Computed values

Task: estimate the r2SCAN result for the (112) surface of SrPbIn2Ge8N14 [P-4].
Answer: specific surface energy 1.25 J/m²

Q: What does r2SCAN give for the (0 0 1) facet of Sc8C2N3 [C2/m]?
A: The specific surface energy is 1.79 J/m².

Task: estimate the r2SCAN result for the (0001) surface of Al5C3N [P63/mmc].
Answer: specific surface energy 1.00 J/m²

Q: What does r2SCAN give for the (0 0 1) facet of double perovskite NbScSr2O6 [P2_1/c]?
A: The specific surface energy is 1.25 J/m².

Task: estimate the r2SCAN result for the (1 0 0) facet of Zn4Cu4Ca3 [I-43m].
Answer: specific surface energy 1.13 J/m²

Q: What does r2SCAN give for the (1 0 5) facet of Pt2Co2N [I4/mmm]?
A: The specific surface energy is 1.55 J/m².

Task: estimate the r²SCAN+rVV10 result for the (1 0 0) facet of AlNaTe2 [I4/mcm].
Answer: specific surface energy 0.26 J/m²

Task: estimate the r²SCAN+rVV10 result for the (101) surface of Cd14SnTe16 [I-42m] (remark: may be polar).
Answer: specific surface energy 0.44 J/m²

Q: What does PBEsol give for the (20-21) facet of Ta6CN2 [P-31m]?
A: The specific surface energy is 3.24 J/m².

Task: estimate the r2SCAN result for the (1 0 -2) facet of Ti9O2N8 [C2/m].
Answer: specific surface energy 1.36 J/m²

Q: What does r2SCAN give for the (1 0 0) facet of Mo4Na2O13 [P-1]?
A: The specific surface energy is 0.22 J/m².

Q: What does r2SCAN give for the (2 1 0) facet of CsScRuC6N6 [F-43m] (remark: perhaps lowered by a distortion)?
A: The specific surface energy is 0.75 J/m².

Q: What does r2SCAN give for the (1 1 2) facet of Sn4Au4Hf3 [I-42m] (remark: may be polar)?
A: The specific surface energy is 1.38 J/m².

Task: estimate the r²SCAN+rVV10 result for the (0 0 1) facet of TiSeS [Pmn2_1].
Answer: specific surface energy 0.17 J/m²

Task: estimate the r2SCAN result for the (1 3 1) facet of Cu3SrO4 [Cmmm].
Answer: specific surface energy 0.96 J/m²

Task: estimate the r2SCAN result for the (5 1 -1) facet of η2-AlCu.
Answer: specific surface energy 1.44 J/m²

Q: What does r2SCAN give for the (1 0 0) facet of CoFeZr [Imma]?
A: The specific surface energy is 2.52 J/m².

Q: What does r2SCAN give for the (01-11) facet of LaNa3As2 [P-3m1] (remark: perhaps lowered by a distortion)?
A: The specific surface energy is 0.46 J/m².

Task: estimate the r2SCAN result for the (20-25) facet of TaBa2TlO6 [R-3] (remark: may be polar).
Answer: specific surface energy 1.13 J/m²

Q: What does r2SCAN give for the (1 0 2) facet of AlGaCu2S4 [I-4]?
A: The specific surface energy is 0.67 J/m².

Q: What does r2SCAN give for the (0 1 0) facet of Al3Co4Y4Lu [Pmc2_1]?
A: The specific surface energy is 1.15 J/m².

Task: estimate the r2SCAN result for the (1 0 2) facet of AlCuCa2O4 [P4/mmm].
Answer: specific surface energy 1.23 J/m²

Q: What does r²SCAN+D4 give for the (1 -1 0) facet of (C16H17ONTe)(C16H17O2N) [P1]?
A: The specific surface energy is 0.08 J/m².

Task: estimate the r2SCAN result for the (1 0 0) facet of Nb2Sc6C7 [P4_332].
Answer: specific surface energy 1.41 J/m²